Calculated properties

A (001) film of Cu2Sb (about 12 Å thick, with Ge for the outermost Sb) was studied in rev-vdW-DF2, where its work function equals 4.5 eV.